First-principles data

Formula; System; Theory; Remark; Result
amorphous mixed oxide of indium, gallium and zinc in the atomic proportions 2:3:1; "Ga atom (bonded to 5 O; 2.58 Å from the defect) at interstitial H (charge +1; as a hydroxyl; nearest metals Ga at 2.6 Å, Zn at 2.6 Å, Ga at 2.6 Å, Ga at 2.9 Å and Ga at 3.3 Å)"; HSE06 on r2SCAN geometries; "such values missed their lab check; a learned potential made the glass; the sign means little, as η is near 1"; ⁷¹Ga C_Q -19.4 MHz
the reaction Mo(CH3)Cl3* → MoCl3* + CH3* on Mo(111); -; r2SCAN+rVV10//rev-vdW-DF2; this method puts whole depositions too far uphill; ΔE of reaction with adsorbates at infinite separation -0.56 eV
vacancy-compensated Sm-doped Pca2₁ Hf0.5Zr0.5O2, Sm on 6.25% of cation sites and vacancies on 1.56% of O sites; fully relaxed, one Hf15Zr15Sm2O63 special quasirandom structure (SQS), single-domain, x_1 along the long axis and x_3 along P, with P referenced to fluorite; r2SCAN+rVV10; -; "clamped-ion piezoelectric stress constant e33 0.60 C/m²; ion-relaxation contribution to e33 -2.17 C/m²; clamped-ion C33 426 GPa"
amorphous mixed oxide of indium, gallium and zinc in the atomic proportions 4:2:3; "In atom (bonded to 5 O; 3.27 Å from the defect) at an O vacancy holding one H (charge +1; as H on metal; the missing O was bonded to 1 In, 1 Ga and 1 Zn; nearest metals Ga at 2.0 Å, Zn at 2.0 Å, In at 2.2 Å, In at 3.2 Å and In at 3.3 Å)"; DFT (r2SCAN); "not checked against measurements; a learned potential made the glass; includes a lasting rearrangement of the glass; without the cell's charged background, about 0.2 eV higher per unit of positive charge; with the core hole its sign may differ"; "In 1s BE shift (initial state only) vs. mean In BE of the defect-free film 0.59 eV; initial-state ΔBE(In 1s) vs. the same atom without the defect 0.60 eV"
amorphous mixed oxide of indium, gallium and zinc in the atomic proportions 4:1:1; "O atom (bonded to 2 In and 2 Ga; 3.60 Å from the defect) at interstitial H (charge +1; as a hydroxyl; nearest metals In at 2.4 Å, In at 2.6 Å, In at 2.7 Å, Zn at 2.7 Å and In at 3.1 Å)"; LAK on r2SCAN geometries; "such values missed their lab check; a learned potential made the glass"; oxygen-17 quadrupolar coupling C_Q 3.91 MHz
amorphous InGaZnO4 with an amorphous SiO2 overlayer; "interstitial H (charge +1; at the interface; nearest its centre are H at 0.0 Å, O at 1.0 Å and O at 1.5 Å) in a stack"; PBEsol on HSE06 geometries; "atoms' shifts narrowly missed their lab check; one small model of the interface; includes a wider rearrangement of the stack"; "initial-state O 1s binding energy shift due to the defect, for a single atom 3.4 Å from the defect centre 0.41 eV; initial-state Ga 2p binding energy shift due to the defect, for a single atom 3.5 Å from the defect centre 0.18 eV; defect-induced O 1s BE shift without final-state effects (mean of 2 atoms 3.6 Å from the defect center) 0.23 eV"
gas-phase reaction MoF6 → MoF5 + F; -; rev-vdW-DF2//PBE0-D3(BJ); -; enthalpy of reaction at 298 K 444.2 kJ mol⁻¹
CH3C(CH2)NC(CH2)N* → CH3CCH2* + CH2C(N)N* on Ni/Si-terminated NiSi(111); -; harmonic transition-state theory on RPBE//rev-vdW-DF2; -; "log10 k_fwd (s⁻¹) at 200 °C 0.6; log10 k_fwd (s⁻¹) at 300 °C 2.9; log10 k_fwd (s⁻¹) at 400 °C 4.6; log₁₀(k_−1/s⁻¹), reverse step, per site with θ = 1 for each reacting adsorbate, T = 300 °C -5.4"